Computed values

compound & case & theory & remark & cross section for momentum transfer at an energy of 100 eV [Å²] & cross section for momentum transfer at an energy of 300 eV [Å²] & cross section for momentum transfer at an energy of 1000 eV [Å²] & cross section for momentum transfer at an energy of 3000 eV [Å²] \\
\hline
an isolated pair of neutral Mg and Ba atoms & lowest electronic state found, classical scattering by the repulsive part of the potential, by centre-of-mass energy & scalar-relativistic CCSD(T) & not checked against measurements; less sure, as one determinant describes the pair poorly & 4.41 & 2.41 & 1.19 & 0.559 \\
isolated O⁰–Ta⁰ atom pair & CM-frame energies, classical scattering off the repulsive wall of the lowest electronic state found & scalar-relativistic MP2 & not checked against measurements & 2.68 & 1.71 & 0.905 & 0.441 \\